Simulation summary

nickel [Fm-3m], tensile loading in the [110] direction, uniaxial stress state by GGA-PBEsol → distance between the Ni-Ni neighbours that the load stretches most (at 0% tensile strain) 2.450 Å, distance between the Ni-Ni neighbours that the load stretches most (at 1% tensile strain) 2.475 Å, distance between the Ni-Ni neighbours that the load stretches most (at 2.5% tensile strain) 2.512 Å, distance between the Ni-Ni neighbours that the load stretches most (at 5% tensile strain) 2.573 Å, distance between the Ni-Ni neighbours that the load stretches most (at 6.2% tensile strain) 2.603 Å, distance between the Ni-Ni neighbours that the load stretches most (at 7.5% tensile strain) 2.634 Å
low-density a-InGaZnO<sub>4</sub> (ρ = 5.53 g/cm³), O atom (bonded to 1 In, 1 Ga and 2 Zn; 3.87 Å from the defect) at interstitial H (charge -1; as H on metal; nearest metals Ga at 1.7 Å, Ga at 2.0 Å, Zn at 2.9 Å, Ga at 2.9 Å and Ga at 3.4 Å) by r²SCAN (remark: not checked against measurements; a learned potential made the glass; usually not the lowest form at this charge; includes a lasting rearrangement of the glass; without the cell's charged background, about 0.2 eV higher per unit of positive charge; with the core hole its sign may differ) → initial-state O 1s binding-energy shift (relative to its element's mean in the defect-free film) 0.17 eV, initial-state O 1s binding-energy shift (relative to the same atom without the defect) -0.17 eV
magnesium- and tungsten-codoped wurtzite GaN, with 37.5% and 12.5% of cation sites occupied, respectively, fully relaxed, single Ga<sub>24</sub>Mg<sub>18</sub>W<sub>6</sub>N<sub>48</sub> SQS by HSE (remark: not checked against measurements) → lattice constant a 3.305 Å, lattice constant c 5.211 Å
amorphous In-Ga oxide (In:Ga = 3:1), O atom (bonded to 1 In and 2 Ga at 1.84 to 2.29 Å), defect-free, quenched sample 4 by LAK on r²SCAN geometries (remark: such values missed their lab check; a learned potential made the glass) → quadrupole coupling C_Q of ¹⁷O 5.37 MHz
gas-phase dissociative ionization e⁻ + AsH2(OEt) → AsH2 + OEt⁺ (rearranged) + 2 e⁻ by B2GP-PLYP-D3(BJ)//ωB97X-D3(BJ) (remark: not checked against measurements) → thermochemical threshold energy at 0 K 9.13 eV
hafnium nitride [Fm-3m], randomly distributed substitutional H on N sites, 2.9 defects per 100 lattice sites, i.e. 6% of the N sublattice, static lattice, directionally averaged by r²SCAN + Kubo-Greenwood on PBEsol geometries (remark: not checked against measurements) → residual resistivity 29.1 μΩ cm, residual resistivity per defect concentration 10 μΩ cm per % of sites
HfO<sub>2</sub> in the amorphous state, reaction Hf-O + HCl → Hf-Cl + H-O of one molecule with one Hf-O bond, one site picked for a low TS (d(Hf–O) = 2.21 Å, CN(attacked Hf) = 7 O, CN(leaving O) = 3 Hf, ∠Hf–O–Hf = 93° and 122° to the bond), product by r²SCAN+rVV10 (remark: a learned potential made the glass; other bonds change too; the molecule falls apart with no barrier; the attacked bond doesn't fully break) → distance from the attacked Hf to the leaving O 2.24 Å, distance from the attacked Hf to the molecule's Cl 3.02 Å, distance from the molecule's Cl to the transferred H 1.76 Å, distance from the leaving O to the transferred H 1.01 Å
one Re atom on defect-free freestanding single-layer 1H-MoS<sub>2</sub> by HSE06+rVV10 on r²SCAN+rVV10 geometries (remark: the same calculation in r2SCAN+rVV10 missed its lab check; the top is a crossing of two electronic states; a second code binds it more weakly) → energy relative to the free atom (at the transition state for passing through) -0.38 eV
bare RuAl (110) substrate, C atom (bonded to 3 H and N; one of 3 alike) of intact adsorbed AlH3(NMe3), adsorbed at an areal density of 1.00/nm² by r²SCAN on r²SCAN+rVV10 geometries (remark: partly dissociated, with a bond stretched by over 18%; the hole is probably overscreened in this small cell; a charge-transfer final state, so the main line may lie higher) → Bader charge of C (with the core hole, counting its charge) -0.82 e, adsorbate's gain of Bader electrons with the core hole (which overstates the charge transfer) 0.44
bare α-Al2O3(0001), surface Al atom (bonded to 3 O, and to N of the adsorbate; 0.3 Å above the adsorbate-free surface's top heavy atom) beside intact adsorbed SiH2(NHtBu)2, coverage 0.73 per nm² by PBEsol ΔSCF on r²SCAN+rVV10 geometries (remark: its lab check passed, but had no case like this; partly dissociated, with a bond stretched by over 18%; a bond of the surface opens) → core-level Al 2p3/2 binding-energy shift (relative to the substrate's own line) -0.71 eV
OH-containing amorphous SiO<sub>2</sub> (OH/Si molar ratio 1/6, cell composition Si<sub>36</sub>O<sub>75</sub>H<sub>6</sub>), one N2 molecule, bottleneck geometry for a single cell: centre to nearest atom of the empty glass 2.01 Å, ring composition 7 Si and 7 O, shortest guest–glass separation N···O 2.50 Å by r²SCAN+rVV10 (remark: the glass is a bond-switching model) → length of the hop over the barrier 4.9 Å, largest net move of an atom of the glass in the hop over the barrier 0.5 Å, barrier of that single hop from its shallower side (at coarser settings) 0.37 eV, barrier of that single hop from its deeper side (at coarser settings) 1.25 eV
CH<sub>3</sub>C(CH<sub>2</sub>)(CH<sub>3</sub>)N* → CH<sub>3</sub>C(CH<sub>2</sub>)CH<sub>3</sub>* + N* on the Si-terminated Mo<sub>3</sub>Si(110) surface by optB88-vdW//rev-vdW-DF2 (remark: not checked against measurements) → reaction energy (each species adsorbed separately) 0.90 eV
reaction SnCl<sub>3</sub>(NCO)(g) + e⁻ → SnCl<sub>3</sub>⁺(g) + NCO(g) + 2e⁻ by PBE0-D3(BJ)//ωB97X-D3(BJ) (remark: not checked against measurements) → thermochemical threshold energy at 0 K 12.10 eV
amorphous SiO2 with 4.1 OH per nm², reaction O-H* + MoCl5 → O-MoCl4* + HCl at a full inhibitor layer of tris(dimethylamino)(methyl)silane (bound by SiMe(NMe2)3 + H* → SiC5H15N2* + C2H7N; 1.4 per nm²), 1.45 nm² cell by rev-vdW-DF2//r²SCAN+rVV10 (remark: not checked against measurements; from a constrained structure, not a true saddle; one patch of a glass that a learned potential made; the adsorbed precursor is ionized, so this holds only at about one per cell; the slab has a lower form) → activation barrier (from the adsorbed state) 0.72 eV
3C-silicon carbide, boron incorporated on the carbon sublattice, 3C polytype, charge +1, spin 1, about C3v symmetry, nucleus: C with 4 Si at 1.88 to 1.90 Å, 3.09 Å from the atom with the most spin, mean of 6 alike by DD-PBE0 on HSE06 geometries (remark: the ground state is unsure) → isotropic ¹³C hyperfine coupling a 5.22 MHz, axial ¹³C hyperfine coupling b (A∥ = a + 2b) 3.87 MHz, net spin on the atom (in its Voronoi cell) 0.079 electrons
reaction Ru(PhEt)(chd)* → Ru(PhEt)* + chd* on Ru(0001) precovered with 7.5 NH per nm², 1.59 nm² cell, PhEt: ethylbenzene, chd: 1,3-cyclohexadiene by harmonic transition-state theory on rev-vdW-DF2 (remark: this method missed its lab check on clean surfaces' barriers; DFT didn't follow the whole path; may be too fast, as any rise to the separated fragments isn't counted) → log10 of the forward rate constant in s⁻¹ (200 °C) -9.8, log10 of the forward rate constant in s⁻¹ (300 °C) -5.9, log10 of the forward rate constant in s⁻¹ (400 °C) -3.1, log10 of the reaction probability per collision from the gas (300 °C, if the layer doesn't block it) -15.9